Computed values

According to HSE12, MgBe3Ge4P8 (space group C2, monoclinic) (-1.5% biaxial strain in the (001) plane) has a calculated band gap of 1.9 eV.

According to PBE, La3Pd2Ni2Zn4 (space group Immm, orthorhombic) has a maximum local spin moment of 0.000 μB.

At the mTASK level, NaSrHgBi (space group F-43m, cubic) (-4.5% biaxial strain in the (001) plane, other dimensions held) shows a conduction-band effective mass of 0.21 m_e.

At the HSE06 level, InGa4PAs4 (space group R3m, rhombohedral) (at 2 GPa) shows a volumetric change of -2.638 %.

According to HSEsol, PuS (space group P63/mmc) (started as wurtzite) has a maximum local spin moment of 5.589 μB.

At the HSE06 level, Ga2InAs3 (space group Cmc21, orthorhombic) shows a calculated band gap of 0.9 eV.

According to r2SCAN, Ba2PdNiSb2 (space group P-6m2, hexagonal) (-1.2% biaxial strain in the (0001) plane) has a mean atomic volume of 29 Å³ per atom.

At the PET-OMat-S (machine-learned potential) level, Co15AgSn4 (space group P4/mmm, tetragonal) shows a min. optical phonon freq. at Γ (imag. as negative) of 46.02 cm-1.

At the PET-MAD-S 1.6 (machine-learned potential) level, MgSiSbAs (space group I212121, orthorhombic) (remark: without LO-TO splitting) shows a highest-frequency Γ mode without LO–TO splitting of 362 cm-1.

According to B1WC, Ga2SeSTe (space group Cc, monoclinic) (+1.5% shear strain between [010] and [001]) has a calculated E_g^dir of 2.824 eV and a median energy of optical transitions of 5.963 eV.

According to PBEsol0, NaAg3HfTe4 (space group P-43m, cubic) (+1.6% uniaxial strain along [001]) has a calculated band gap of 2.9 eV.

According to vdW-DF-C09, Tl4HClBr2 (space group P2/m, monoclinic) has a mean atomic volume of 31 Å³ per atom.

According to r2SCAN, BaPd2Sb2 (space group I4/mmm, tetragonal) has a density of states within about 0.2 eV of the Fermi energy of 0.403 states/eV per atom.

At the PBEsol level, Na2InGaS4 (space group Amm2, orthorhombic) shows a calculated E_g^dir of 1.477 eV.

According to HSE06, SnGe2SiSe8 (space group P-4) (-1% biaxial strain in the (100) plane) has a calculated E_g^dir of 2.696 eV, a strain-induced change in total energy of 0.965 meV/atom and an average in-plane normal stress (+ tensile, − compressive) of -0.485 GPa.

According to PBEsol, AuNiF6 (space group P-3, trigonal) has a mean atomic volume of 13 Å³ per atom.

According to MACE-MPA-0 (machine-learned potential), In3AsS3 (space group Cm, monoclinic) (-2.25% biaxial strain in the (010) plane) has a strain-induced change in total energy of 5.500 meV/atom and an average in-plane normal stress (+ tensile, − compressive) of -1.385 GPa.

According to SOGGA, KBaP (space group F-43m, cubic) (remark: doubtful) has a hole effective mass (harmonic mean over directions) of 1.186 m_e.

According to rVV10, V4TiSSe9 (space group P3m1) (remark: without LO-TO splitting) has a highest-frequency Γ mode without LO–TO splitting of 360 cm-1.

At the sX-LDA level, Na2AgTl3S6 (space group C2/m, monoclinic) (+2.25% biaxial strain in the (001) plane) shows a calculated E_g^dir of 0.904 eV.

At the PET-MAD-S 1.6 (machine-learned potential) level, TaIr3Mg2 (space group P4/mmm, tetragonal) (at 5 GPa) shows a mean atomic volume of 15 Å³ per atom.

According to DD-r²SCANH, 4H-SnS2 (space group P63mc) (+1% uniaxial strain along [11-20]) has an absorption edge at α = 10 μm⁻¹ of 3.437 eV, a power reflection coefficient at 589 nm of 21.04 %, an index of refraction at 589 nm of 2.695, an absorption index k at 589 nm of 0.000, an index of refraction at 193 nm of 3.246 and an absorption index k at 193 nm of 1.673. Experiment gives unstrained SnS2 (P-3m1) a refractive index of 2.85 (in the basal plane).

At the MVS level, Ni2SiO4 spinel (-1.5% uniaxial strain along [111]) shows a magnetic moment of 0.6 μB/atom.

According to PBEsol, SrBiO3 (space group P21/c) (+3% biaxial strain in the (010) plane) has an absorption edge at α = 10 μm⁻¹ of 1.055 eV, a power reflection coefficient at 589 nm of 15.99 %, an index of refraction at 589 nm of 2.265, an absorption index k at 589 nm of 0.353, an index of refraction at 193 nm of 1.582 and an absorption index k at 193 nm of 1.378.